Calculated properties

formula; space group; case; functional; result; observed
TaNbNi6; Pmm2; (201) surface, no spin; r2SCAN; surface formation energy 2.63 J/m²; -
NaLi₃Cu₂Sn₂; R3m, no. 160; -; r2SCAN; "633 nm reflectivity contrast between light polarizations 3 points; redness minus yellowness (a* − b*) 76"; -
CdAs₂; P4₁2₁2, no. 92; -; r²SCAN+rVV10; enthalpy of formation -0.11 eV atom⁻¹; CdAs2 (I4122): formation enthalpy = -4.2 kcal/mol (298 K)
Ti3SiB4; P-6m2; -; r2SCAN; average volume per atom 10.2 Å3/atom; -